Calculated properties

Task: estimate the HSE06 result for Cd2Pb3O8 in C2/m (lattice fixed to that of Cd2Sn3O8).
Answer: computed VBM–CBM gap 1.9 eV

Task: estimate the PBEsol result for YCu2Sn2 in P4/nmm (-2% biaxial strain in the (001) plane).
Answer: computed VBM–CBM gap 0.0 eV